{"compound": "Ag2In2S6Si", "space_group": "Cc", "method": "DFT (r2SCAN)", "mean phonon frequency ⟨ω⟩ for Ag atoms [cm⁻¹]": 63, "mean phonon frequency ⟨ω⟩ for In atoms [cm⁻¹]": 120, "mean phonon frequency ⟨ω⟩ for Si atoms [cm⁻¹]": 397, "mean phonon frequency ⟨ω⟩ for S atoms [cm⁻¹]": 249}
{"compound": "BaGe3Ir", "space_group": "I4mm", "method": "DFT (r2SCAN)", "superconducting Tc for a Coulomb pseudopotential of 0.10 [K]": 0.56, "superconducting Tc for a Coulomb pseudopotential of 0.16 [K]": 0.00}
{"compound": "H4Mg3O9Si2", "space_group": "P6_3cm", "method": "r²SCAN+rVV10", "average on-site harmonic force constant for magnesium [N/m]": 207, "average on-site harmonic force constant for hydrogen [N/m]": 289, "average on-site harmonic force constant for silicon [N/m]": 738, "average on-site harmonic force constant for oxygen [N/m]": 383}
{"compound": "NH4Al(BH4)4", "space_group": "Fddd", "method": "r²SCAN+rVV10", "highest lattice vibrational frequency [cm⁻¹]": 3345, "frequency of the highest longitudinal optical (LO) mode at the Γ point [cm⁻¹]": 3345, "centroid of the phonon DOS [cm⁻¹]": 1214, "θD (from mean phonon frequency) [K]": 2329, "widest phononic band gap [cm⁻¹]": 687, "zero-point energy [meV per atom]": 225.8}
{"compound": "P2S7", "space_group": "P-1", "system": "electrons as charge carriers", "method": "r²SCAN + spin-orbit coupling", "thermopower at room temperature for a doping level of 1e+18 cm⁻³ [μV K⁻¹]": -576, "thermopower at room temperature for a doping level of 1e+19 cm⁻³ [μV K⁻¹]": -378, "thermopower at room temperature for a doping level of 1e+20 cm⁻³ [μV K⁻¹]": -185, "thermopower at room temperature for a doping level of 1e+21 cm⁻³ [μV K⁻¹]": -64}
{"compound": "zinc-blende BeS", "space_group": "F-43m", "system": "electrons", "method": "r²SCAN + spin-orbit coupling", "peak relaxation-time-normalized power factor at room temperature [×10¹⁰ W/(m K² s)]": 8.7, "peak relaxation-time-normalized power factor at 600 K [×10¹⁰ W/(m K² s)]": 24, "peak relaxation-time-normalized power factor at 900 K [×10¹⁰ W/(m K² s)]": 44}
{"compound": "PrP3O9·3H2O", "space_group": "P-6", "method": "DFT (r2SCAN)", "powder d_eff [pm/V]": 0.17, "largest second-harmonic generation d coefficient for all-parallel polarisations [pm/V]": 0.25, "nonlinear optical Miller delta δM [pm/V]": 0.050}
{"compound": "Ga2MgN4Si", "space_group": "I-42m", "method": "DFT (r2SCAN)", "Fröhlich coupling constant α for electrons": 0.626, "electron polaron binding energy [meV]": 61, "conduction-band polaron mass [m0]": 0.31, "hole Fröhlich parameter αh": 1.29, "binding energy E_pol of a hole polaron [meV]": 126, "effective mass of the hole polaron [m0]": 1.5}
{"compound": "H6Na2Ni", "space_group": "Fm-3m", "method": "DFT (r2SCAN)", "mean LO phonon frequency ωLO [meV]": 41}
{"compound": "B3LaNiO7", "space_group": "Cmme", "method": "r²SCAN+U", "formation energy relative to the convex hull [meV per atom]": 0.0, "ρ_calc [g/cc]": 5.19}
{"compound": "Co3CuO16P4", "space_group": "Pm", "method": "r²SCAN+U", "centroid of the phonon DOS [cm⁻¹]": 484, "θD (from mean phonon frequency) [K]": 929, "widest phononic band gap [cm⁻¹]": 197, "zero-point energy [meV per atom]": 90.1, "specific isochoric heat capacity cv at T = 298 K [kJ/(kg K)]": 0.632}
{"compound": "CaYbInS4", "space_group": "Pnma", "system": "at 600 K", "method": "r²SCAN+rVV10", "size of cubic forces relative to harmonic forces in per cent for classical thermal motion": 30, "four-phonon scattering as a percentage of all scattering of heat-carrying phonons": 16, "coherences' conductivity κC as a percentage of total lattice thermal conductivity": 10}
{"compound": "Al2BaN4O4Si3", "space_group": "Cmc2_1", "method": "DFT (r2SCAN)", "remark": "has imaginary modes", "phonon ω_min (imaginary modes negative) [cm⁻¹]": -40, "highest lattice vibrational frequency [cm⁻¹]": 1081, "frequency of the highest longitudinal optical (LO) mode at the Γ point [cm⁻¹]": 1081}
{"compound": "O13Si3SrY4", "space_group": "P6_3", "method": "DFT (r2SCAN)", "powder d_eff [pm/V]": 0.12, "largest second-harmonic generation d coefficient for all-parallel polarisations [pm/V]": 0.13, "nonlinear optical Miller delta δM [pm/V]": 0.009}
{"compound": "Cl7Dy2Rb", "space_group": "Pnma", "system": "300 K", "method": "r²SCAN+rVV10", "median free path of the heat carriers [nm]": 7.0, "median group velocity of heat-carrying phonons [km/s]": 1.7, "median lifetime of the phonons responsible for heat conduction [ps]": 4.1}
{"compound": "F6PbPt", "space_group": "R-3m", "system": "p-type conduction", "method": "r²SCAN + spin-orbit coupling", "thermopower at 900 K for a doping level of 1e+18 cm⁻³ [μV K⁻¹]": 818, "thermopower at 900 K for a doping level of 1e+19 cm⁻³ [μV K⁻¹]": 620, "thermopower at 900 K for a doping level of 1e+20 cm⁻³ [μV K⁻¹]": 421, "thermopower at 900 K for a doping level of 1e+21 cm⁻³ [μV K⁻¹]": 220}